{"compound": "FrInO2", "space_group": "I-42d", "system": "neutral In vacancy, 32-atom cell", "method": "DD-RSH-CAM", "remark": "doubtful: the k-mesh, or the interpolation on it, may be too coarse", "computed ε(lowest unoccupied) − ε(highest occupied) [eV]": 1.018}